Computed values

Compound & System & Functional & Remark & Core-level F 1s binding energy (from the vacuum level of the adsorbate-free surface, calibrated to one measured line) [eV] \\
\hline
surface-fluorinated ($\bar{1}$11)-oriented monoclinic HfO$_2$ (fluorine areal density 18.3 nm⁻²) & surface F atom (bonded to Hf; 0.5 Å below the adsorbate-free surface's top heavy atom) beside intact adsorbed HF, adsorbate coverage of 0.76 per nm² & r2SCAN ΔSCF on r2SCAN+rVV10 geometries & its lab check passed, but had no case like this; the surface is metastable, as it has a lower form; a bond of the surface opens & 691.19 \\
TiO$_2$(110) (rutile, clean surface) & F atom (bonded to 3 Ti of the surface) of reacted MoF6 (split into F4MoO (with O from the slab, on O and Ti) and 2 × F (on Ti)), adsorbate coverage of 0.87 per nm² & HSE06 ΔSCF on r2SCAN+rVV10 geometries & its lab check passed, but had no case like this; other products may be lower & 691.48 \\
AlN(0001), with three F for every four top Al atoms & surface F atom (bonded to Al; 0.1 Å below the adsorbate-free surface's top heavy atom; F-Al 1.66 Å; one of 4 alike) beside intact adsorbed aniline, coverage 1.00 per nm² & r2SCAN ΔSCF on r2SCAN+rVV10 geometries & its lab check passed, but had no case like this; the slab has an unscreened polarization field; the slab's own field lowers the top's lines by roughly 0.55 eV against the substrate's; a bond of the surface opens & 690.33 \\
fluorinated wurtzite ZnO(10-10), with 11.9 F per nm² & F atom (bonded to 3 Zn of the surface) of reacted F2 (split into 2 × F (on Zn)), coverage 0.75 per nm² & HSE06 ΔSCF on r2SCAN+rVV10 geometries & its lab check passed, but had no case like this; the surface is metastable, as it has a lower form; other products may be lower & 691.99 \\